First-principles data

Calculations on MoAl3 (space group Immm) (no spin) with r2SCAN yield a density of 4.93 g/cm³, a cohesive energy of 4.39 eV/atom and a states at Fermi level of 0.822 per eV per atom.